With DFT-r2SCAN, we obtain for Ru on the Co site (RuCo) in inverse Heusler Mn2CoGa (F-43m, #216) (site fraction 1/8) an electronic DOS in a window of about ±0.4 eV centered on the Fermi energy of 0.427 states/eV per atom, an electron spin polarization in an energy window around EF of 13.28 %, a net magnetic moment of the simulation cell (spin only) of 63.01 Bohr magnetons and a largest local spin magnetic moment μ_spin of 3.702 Bohr magnetons.
With DFT (LDA), we obtain for a (110) slab of La4SbSe2S (Imma, #74) (12.2 Å thick film) (remark: doubtful: it includes the strain energy of another functional's geometry) an E_surf of 0.6 J m-2.
Calculations on BaCuSi (P2_13, #198) with DFT-PBEsol (remark: without LO-TO splitting) yield a maximum zone-center phonon frequency (no LO-TO splitting) of 313 cm⁻¹.
Calculations on Ga substituting for Zn (4-fold site) in Zn2TiO4 (Imma) (1 in 8) with DFT-r2SCAN (remark: doubtful: the moment doesn't fit the electron count, so bands are partly filled on this k-mesh) yield a net magnetic moment of the simulation cell (spin only) of 0.721 Bohr magnetons and a largest local spin magnetic moment μ_spin of 0.313 Bohr magnetons.
With DFT-PBEsol, we obtain for CuCdAlS3 (Cm, #8) an electron effective mass of 0.16 m₀.
Calculations on the (0001) surface of MoZn3 (P63/mmc) (4.4 Å film) with DFT-PBEsol yield an electron work function of 4.5 eV.
With DFT-r2SCAN, we obtain for KAgReBr5Cl (P1, #1) an average distance between each Br atom and its closest neighbour of 2.526 Å.
With MGGAC, we obtain for a neutral He interstitial in Sr3Si5 (P31m) (24-atom cell) an electronic DOS in a window of about ±0.4 eV centered on the Fermi energy of 0.234 states/eV per atom.
Calculations on SrMg6Ge2 (P4/mmm) with PBEsol+D3(BJ) yield an electronic DOS in a window of about ±0.4 eV centered on the Fermi energy of 0.354 states/eV per atom.
With BEEF-vdW, we obtain for a neutral V-on-Nb antisite in Nb2VW (P4/mmm) (32-atom cell) (remark: not the ground state; doubtful) an electronic DOS in a window of about ±0.4 eV centered on the Fermi energy of 1.266 states/eV per atom.
With DFT-r2SCAN, we obtain for Zr2Ta3C5 (C2/m) a cell length a of 5.570 Å, a cell length b of 3.216 Å and a unit-cell edge length c of 13.31 Å.
Calculations on a slab cut parallel to the (010) plane of Ag2SnSe3 (~13 Å slab cut parallel to the {110} planes of the cubic parent structure) with DFT-HSE06 (remark: doubtful) yield a calculated band gap of 0.3 eV.
Calculations on a (10-10) slab of MnCuGa (P-62m, #189) (14.1 Å thick film) with PET-OMat-S (machine-learned potential) yield an E_surf of 1.3 J m-2.
With SevenNet-l3i5 (machine-learned potential), we obtain for neutral Te on the Nb site (TeNb) in NbTe5 (Cmcm, #63) (36-atom host supercell, Nb-rich regime) (remark: doubtful: it includes the strain energy of another functional's geometry) a formation energy E_f of 3.2 eV.
With optB88-vdW, we obtain for Hg on the Au site (HgAu) (5-fold site) in Sr2Au3Zn4Al (C222, #21) (site fraction 1/9) (remark: doubtful: it includes the strain energy of another functional's geometry) an energy of substitution of 0.9 eV.
With r2SCAN+rVV10, we obtain for Zr substituting for Ru in L12 NbRu3 (Pm-3m) (1 in 24) an electronic DOS in a window of about ±0.4 eV centered on the Fermi energy of 1.028 states/eV per atom.
With EAM (force field), we obtain for Co3Ni4Al7 (P4mm) a shear modulus (VRH average) of 26.70 GPa, a VRH-averaged elastic modulus E of 74.31 GPa, a single-crystal elastic constant C11 of 121.1 GPa, a single-crystal elastic constant C12 of 111.4 GPa, a single-crystal elastic constant C13 of 111.0 GPa and a single-crystal elastic constant C33 of 119.6 GPa.
With DFT-r2SCAN, we obtain for the (100) surface of PtZn3 (I4/mmm) (9.3 Å film) an electron work function of 4.5 eV.
With DFT (LDA), we obtain for Co substituting for Zn in SrAu2ZnSn (I-4m2) (1 in 5) an electronic DOS in a window of about ±0.4 eV centered on the Fermi energy of 0.536 states/eV per atom, an electron spin polarization in an energy window around EF of -18.22 %, a net magnetic moment of the simulation cell (spin only) of 1.179 Bohr magnetons and a largest local spin magnetic moment μ_spin of 1.224 Bohr magnetons.
With rev-vdW-DF2, we obtain for Co substituting for Ge in GeS2 (P42/nmc) (1 in 8) a net magnetic moment of the simulation cell (spin only) of 3.006 Bohr magnetons and a largest local spin magnetic moment μ_spin of 1.709 Bohr magnetons.
Calculations on the (101) surface of YCu4Al2 (I4/mmm) (7.9 Å film) with vdW-DF3-opt2 (remark: doubtful) yield an electronic DOS in a window of about ±0.2 eV centered on the Fermi energy of 0.359 states/eV per atom.
With DFT-r2SCAN, we obtain for Pb on the Bi site (PbBi) in SrBi2Al2O7 (R32, #155) (site fraction 1/8) a calculated width of the largest electronic gap close to EF of 2.921 eV and a calculated HOMO-LUMO energy gap ΔEHL of 0.823 eV.
Calculations on CrFe4Al6 (Immm, #71) with mBEEF yield a magnetic moment of 0.7 Bohr magnetons per atom.
Calculations on Na2LaSbTe4 (P2/m, #10) with DFT-PBEsol yield a hole conductivity effective mass (directional harmonic mean) of 0.320 m₀, a shear modulus (VRH average) of 16.12 GPa, a VRH-averaged elastic modulus E of 40.91 GPa, a Poisson's ratio (Voigt–Reuss–Hill average) of 0.269, a polycrystalline longitudinal sound velocity of 3.117 km/s and a polycrystalline shear wave velocity of 1.752 km/s.
Calculations on a (100) slab of TiCo (Pnma, #62) (13.0 Å thick film) with DFT-HSE06 yield an electronic DOS in a window of about ±0.2 eV centered on the Fermi energy of 0.497 states/eV per atom.
Calculations on NbRu2RhAl2 (P4mm, #99) with DFT (LDA) yield an electronic DOS in a window of about ±0.2 eV centered on the Fermi energy of 0.496 states/eV per atom.
Calculations on a neutral Al vacancy (next to 4 Al, 2 Ru and 8 Ti) in Ti4TaRu3Al2 (P4mm) (40-atom cell) with DFT-PBEsol yield an electronic DOS in a window of about ±0.4 eV centered on the Fermi energy of 0.801 states/eV per atom.
Calculations on a (010) slab of GeO2 (Pna2_1, #33) (14.3 Å thick film) with DFT-PBEsol yield an electron affinity of 5.8 eV.
Calculations on neutral S on the Pd site (SPd) in UPd2S4 (C2/c, #15) (28-atom host supercell) with DFT-HSE06 yield a calculated width of the largest electronic gap close to EF of 0.936 eV, a calculated HOMO-LUMO energy gap ΔEHL of 0.936 eV, a net magnetic moment of the simulation cell (spin only) of 8 Bohr magnetons and a largest local spin magnetic moment μ_spin of 1.875 Bohr magnetons.
With DFT-r2SCAN, we obtain for Ba3Ga2Si4 (C2/m, #12) an electronic DOS in a window of about ±0.2 eV centered on the Fermi energy of 0.407 states/eV per atom.
With DFT-r2SCAN, we obtain for a (110) slab of MoSi2-type OsAl2 (8.9 Å thick film) an E_surf of 2.2 J m-2.
Calculations on a (11-20) slab of PdAuSnSb (P3m1, #156) (4.2 Å thick film) with DFT (LDA) (remark: doubtful: it includes the strain energy of another functional's geometry) yield an E_surf of 0.8 J m-2.